We ran PET-OMat-S (machine-learned potential) on Hg5S3Se2 (Cm) (remark: without LO-TO splitting) and found that its highest-frequency Γ mode without LO–TO splitting is 246 cm⁻¹.

We ran DFT (PBEsol) on TiTaC2 (R-3m, no. 166) and found that its average volume per atom is 10.5 Å^3/atom.

When Mg3Zn2O5 (R-3m) (at 4 GPa) is calculated with HSE06 hybrid DFT, the calculated lowest direct bandgap is 4.157 eV.

When Sc5InAlN7 (Cm, no. 8) ((001) in-plane biaxial strain of -1.6%) is calculated with r2SCAN meta-GGA, the length of lattice vector a is 13.58 Å, the cell parameter along the b axis is 3.120 Å, the c lattice constant is 7.800 Å, the D_calc is 5.032 g/cm3, the nearest-neighbor distance averaged over all atoms is 2.168 Å and the shortest Al–neighbor distance in the first coordination shell is 2.131 Å.

We ran GFN1-xTB (tight binding) on NbWSe4 (C2/m) and found that its near-Fermi-level density of states (DOS, window half-width ≈ 0.4 eV) is 0.642 states/eV per atom.

When MgFeO2 (Pmmm) (+0.5% biaxial strain in the (001) plane) is calculated with MACE-MPA-0 (machine-learned potential) (remark: doubtful), the average volume per atom is 10.7 Å^3/atom.

We ran DFT (PBE) on CaCdPI (Pmm2, no. 25) (at 1 GPa) and found that its average volume per atom is 35.9 Å^3/atom.

We ran vdW-DF-cx on Ba2SrSn3O9 (P4/mmm, no. 123) (remark: doubtful: it includes the strain energy of another functional's geometry) and found that its formation energy from the elements is -2.48 eV atom⁻¹.

When Al4P3N (Amm2, no. 38) is calculated with DFT (PBE), the D_calc is 2.495 g/cm3, the nearest-neighbor distance averaged over all atoms is 2.158 Å, the length of lattice vector a is 3.692 Å, the cell parameter along the b axis is 7.427 Å, the c lattice constant is 10.43 Å and the average of the 4 shortest interatomic distances from the N site is 2.061 Å.

We ran r2SCAN meta-GGA on Ru11Rh (Amm2, no. 38) and found that its longest Rh–neighbour distance in the first coordination sphere is 2.731 Å.

When Na3AlCSe (Ima2, no. 46) ((001) in-plane biaxial strain of -1%) is calculated with MACE-MPA-0 (machine-learned potential), the average volume per atom is 20.1 Å^3/atom.

When ordered CdS0.5Se0.5 (P-6m2, no. 187) ((0001) in-plane biaxial strain of +2.4%) is calculated with PBEsol+D3(BJ), the lowest q = 0 optical phonon frequency ν_opt (minus sign if imaginary) is 63.32 cm⁻¹.

When ordered Nb0.75Ta0.25C (R-3m, no. 166) is calculated with DFT (PBE), the near-Fermi-level density of states (DOS, window half-width ≈ 0.2 eV) is 0.381 states/eV per atom.

When Sn3ZnO4 (Pmm2, no. 25) ((001) in-plane biaxial strain of +1%) is calculated with PBE0@PBE, the calculated band gap is 1.80 eV.

When Sc2TiSiO7 (Cm, no. 8) is calculated with DFT (PBE), the average volume per atom is 12.6 Å^3/atom.

We ran r2SCAN meta-GGA on Si3GeSn2 (Imm2, no. 44) ((001) in-plane biaxial strain of +2%) (remark: doubtful) and found that its near-Fermi-level density of states (DOS, window half-width ≈ 0.2 eV) is 0.034 states/eV per atom.